Simulation summary

Within r2SCAN, orthorhombic Ti4Mo3Cu in Pmmm is found to have a volume-normalised absorption cross-section of a small spherical particle in water over 400–700 nm of 12 μm²/μm³ and a volume-normalised absorption cross-section of a small spherical particle in water over 700–1350 nm of 4.2 μm²/μm³.
Within r2SCAN, trigonal BiRhTiO6 in P312 is found to have a principal EFG component Vzz at the Ti site of -0.09 ×10²¹ V/m², an asymmetry parameter of the electric field gradient at Ti of 0.00, a Ti quadrupolar coupling constant CQ (absolute value) of 0.530 MHz, a highest pure quadrupole resonance frequency of titanium of 0.114 MHz, a principal EFG component Vzz at the O site of 9.56 ×10²¹ V/m² and an asymmetry parameter of the electric field gradient at O of 0.89.
orthorhombic YCu3Zn2 in Cmmm was studied in r2SCAN, where its bulk resistivity times mean free path along the axis where the product is largest equals 11.3 ×10⁻¹⁶ Ω m².
Within r²SCAN+rVV10 shifted to the HSE06 gap, monoclinic C18H14N4S3 in C2/c is found to have a long-wavelength index of refraction of 2.02, a high-frequency dielectric constant of 4.09, a real refractive index (589 nm) of 2.25, a birefringence in the long-wavelength limit of 0.646, a birefringence at a wavelength of 589 nm of 0.964 and a photon energy at which the direct absorption coefficient reaches 1 μm⁻¹ of 2.50 eV.
monoclinic MgFe2Mo2O8Cl2 in C2/m was studied in r²SCAN+U, where its mean Bader atomic volume of magnesium equals 4.8 Å³, its mean Bader atomic volume of iron equals 10.2 Å³, its mean Bader atomic volume of molybdenum equals 11.0 Å³, its mean Bader atomic volume of oxygen equals 17.1 Å³ and its mean Bader atomic volume of chlorine equals 30.7 Å³.
Within r2SCAN, hexagonal Rh2(SeO3)3 in P63/m is found to have an energy above hull (E_hull) of 13 meV per atom, a cohesive energy (E_coh) of 3.93 eV atom⁻¹ and a mass per unit volume of 4.88 g/cm3.
Within r2SCAN, Mg2RhIrO6 in R3 is found to have a volume per atom of 10.3 Å³ per atom.
monoclinic C12H12Cl4N2O4 in C2/c was studied in r²SCAN+rVV10, where its electron effective mass mn* (density of states) equals 17 m0, its effective density of states in the conduction band at 300 K equals 1.8e+21 cm^-3, its energy offset of the second conduction band from the first equals 0.00 eV, its hole effective mass equals 5.8 m0, its hole DOS effective mass equals 6.7 m0 and its VB effective density of states at 300 K equals 4.3e+20 cm^-3.